Computed values

## AgCoGaO3(100) slab [Pmn2_1, orthorhombic], 6.0 Å thick film
r²SCAN+rVV10 results
DOS near EF (about ±0.2 eV): 0.140 states/eV per atom
spin polarization P close to the Fermi level: -69.16 %
max. atomic spin moment ms: 2.431 μB

## HfS2 (hafnium disulfide), 2D sheet
PBE results
a-axis lattice constant: 3.644 Å
unit-cell parameter b: 6.308 Å
average nearest-neighbor distance: 2.551 Å
z_max − z_min of the atomic positions: 2.889 Å
mean nearest-neighbour (NN) distance of sulfur for a coordination number of 3: 2.552 Å

## ordered MnSi0.5Ge0.5(100) slab [P2_1, monoclinic], 4.6 Å thick film
PBE results
average nearest-neighbor distance: 2.409 Å
distance between the top and bottom atomic planes of the slab: 3.330 Å
shortest interatomic contact: 2.362 Å

## ordered Hf0.5Ti0.5O2(100) slab [P-42_1m, tetragonal], 7.0 Å thick film
PBE results
valence band maximum below the vacuum level: 7.3 eV

## FePd [P63/mmc]
MACE-MPA-0 (machine-learned potential) results
G_Hill: 61.65 GPa
isotropic Young's modulus in the Voigt–Reuss–Hill (VRH) scheme: 164.4 GPa
C11: 254.5 GPa
C12: 136.6 GPa
C13: 95.40 GPa
C33: 317.2 GPa

## InGaAlP3 [Cm, monoclinic], neutral P vacancy defect (next to 1 Al, 2 Ga and 1 In), 36-atom supercell, +1.6% in-plane biaxial strain, (100)-oriented in the ordered crystal's frame
HSE06 results
theoretical energy separation between the highest filled and lowest empty states: 0.000 eV

## SnBiSbTe4 [R3m], neutral Sn-on-Bi antisite, 28-atom cell, from the pure elements
PET-OMat-S (machine-learned potential) results
remark: doubtful: it includes the strain energy of another functional's geometry
formation enthalpy: -0.1 eV

## In3Ga3As5P [Cm]
PBEsol results
density: 5.313 g/cm³
average nearest-neighbor distance: 2.486 Å
a-axis lattice constant: 7.145 Å
unit-cell parameter b: 12.38 Å
length of lattice vector c: 7.184 Å
lattice parameter β (conventional cell): 109.3 deg